MACE-MPA-0 (machine-learned potential) gives Sr4PbTe5 (I4/m, tetragonal) a G_VRH of 21.85 GPa, an isotropic Young's modulus in the Voigt–Reuss–Hill (VRH) scheme of 54.45 GPa, an elastic stiffness coefficient c11 of 76.59 GPa, an elastic stiffness coefficient c12 of 18.94 GPa, an elastic stiffness coefficient c13 of 12.04 GPa and an elastic stiffness coefficient c33 of 82.47 GPa.
PET-OMat-S (machine-learned potential) predicts that Ru5Co (P4/mmm, tetragonal) has a highest Gamma-point phonon wavenumber of the calculated cell of 235.4 cm^-1.
r²SCAN predicts that LiZrNO (Pmmn, orthorhombic) (remark: doubtful) has a m_h* (harmonic average over directions) of 0.460 m₀.
r²SCAN predicts that Sn2PbSi5 (Cm, monoclinic) (remark: without LO-TO splitting) has a highest optical phonon frequency at Γ of 483 cm^-1.